DFT results

We ran r2SCAN on r2SCAN+rVV10 geometries on a C atom (in a molecule with no bond to the surface; bonded to H, 2 C and Zr; one of 5 alike) of intact adsorbed ZrCp(NMe2)3 on amorphous SiO2 with 4.1 Si-CH3 per nm² (coverage 0.69 per nm²) (remark: one small patch, and a learned potential made the glass) and found that its Bader charge of C (ground state) is -0.11 e, its Bader charge of C (with the core hole, counting its charge) is -1.28 e, its adsorbate's gain of Bader electrons with the core hole (which overstates the charge transfer) is 0.05 and its range of the initial-state C 1s shifts over the like atoms (highest less lowest) is 0.06 eV.